PdCrO2 delafossite
functional: DFT-r2SCAN
elongation of the equilibrium shape: 1.37
flatness of the equilibrium shape: 1
mean surface energy of the equilibrium shape: 1.48 J/m²
formation energy of a 5 nm particle: -1.554 eV per atom
sphericity of the equilibrium shape: 0.89

CsNb4O10 [#14]
functional: DFT-r2SCAN
elongation of the equilibrium shape: 1.09
flatness of the equilibrium shape: 3.91
share of the equilibrium shape on its main form of face: 64 %
mean surface energy of the equilibrium shape: 0.32 J/m²
formation energy of a 5 nm particle: -2.756 eV per atom

Ca2Hg3CdO6 [P-3m1]
functional: DFT-r2SCAN
elongation of the equilibrium shape: 2.15
flatness of the equilibrium shape: 1
mean surface energy of the equilibrium shape: 0.45 J/m²
formation energy of a 5 nm particle: -1.485 eV per atom
sphericity of the equilibrium shape: 0.73

Ag2SnF8 [#12]
functional: DFT-r2SCAN
elongation of the equilibrium shape: 1.32
flatness of the equilibrium shape: 1.62
share of the equilibrium shape on its main form of face: 40 %
mean surface energy of the equilibrium shape: 0.27 J/m²
formation energy of a 5 nm particle: -1.873 eV per atom

indium monotelluride [#160]
functional: r2SCAN+rVV10
elongation of the equilibrium shape: 1

RbBe2I5 [#157]
functional: r2SCAN+rVV10
elongation of the equilibrium shape: 1

HfTaC2 [#141]
functional: DFT-r2SCAN
elongation of the equilibrium shape: 1.02
flatness of the equilibrium shape: 1
mean surface energy of the equilibrium shape: 1.73 J/m²
formation energy of a 5 nm particle: -0.727 eV per atom
sphericity of the equilibrium shape: 0.81

HfTi5C3 [#12]
functional: DFT-r2SCAN
remark: with most of the surface rearranged
elongation of the equilibrium shape: 1.15
flatness of the equilibrium shape: 1.02
share of the equilibrium shape on its main form of face: 27 %
mean surface energy of the equilibrium shape: 2.40 J/m²
formation energy of a 5 nm particle: -0.441 eV per atom
sphericity of the equilibrium shape: 0.94